Simulation summary

Crystal & Symmetry & System & Functional & Remark & Result \\
\hline
ordered CsSrP₀.₅As₀.₅ & P4mm, no. 99 & - & PBEsol & without LO-TO splitting & highest-frequency Γ mode without LO–TO splitting 190 cm^-1 \\
ordered Mg₀.₆Zn₀.₂Cd₀.₂ & Imm2, no. 44 & at 0.5 GPa & HSEsol & - & DOS within ~0.2 eV of EF 0.258 states/eV per atom \\
PbBi₂CdO₆ & R3, no. 146 & - & HSE06 & - & calculated VBM–CBM gap 3.03 eV \\
SnRu & P6₃/mmc, no. 194 & - & PBEsol+DMFT & - & maximum long-time d-shell magnetic moment in the paramagnetic phase 0.162 Bohr magnetons; largest instantaneous d-electron local moment 1.497 Bohr magnetons; m*/m_band 1.200 \\
InRbGeBr₆ & P312, no. 149 & - & LAK & doubtful: it relaxed to a cell whose proportions differ from the given one's by over 8% & volume per atom 36.6 Å^3/atom \\
NiPtHf₂ & Amm2, no. 38 & - & r²SCAN & - & ΔEf -0.84 eV per atom \\
AlCuRu & P3̄m1, no. 164 & - & r2SCAN+SOC & - & calculated VBM–CBM gap 0.00 eV \\
InPdHf₂ & P4/mmm, no. 123 & - & HISS & - & volume per atom 19.7 Å^3/atom \\
ordered Hg₀.₂₅Zn₀.₇₅Se₀.₅Te₀.₅ & P3m1, no. 156 & uniaxial strain ∥ [112̄0]: +1.5% & N12 & without LO-TO splitting & highest-frequency Γ mode without LO–TO splitting 218 cm^-1 \\
TaTi₂N₃ & I4/mmm, no. 139 & - & PET-OMAD-S (machine-learned potential) & - & volume per atom 9.7 Å^3/atom \\
Sr₂Se₃ & I4₁md, no. 109 & at 3 GPa & HSE06 & - & lattice constant a 5.793 angstrom; lattice parameter c 15.78 angstrom; mass density 5.169 g/cm3; average distance from each atom to its closest neighbor 2.756 angstrom; minimum distance from Se to its nearest neighbors 2.380 angstrom; maximum first-shell bond length around selenium 3.158 angstrom \\
Au₅Ti & Cmmm, no. 65 & at 10 GPa & BLYP & - & DOS within ~0.2 eV of EF 0.713 states/eV per atom; spin polarization ratio near the Fermi energy 26.95 %; largest local magnetic moment (spin contribution) 0.534 Bohr magnetons \\